DFT results

Compound & Symmetry & Method & Reflectance at 450 nm [%] & Reflectance at 550 nm [%] & Reflectance at 633 nm [%] & Reflectance at 650 nm [%] \\
\hline
Y4SeS3 & P63/mmc & r2SCAN & 41 & 74 & 79 & 80 \\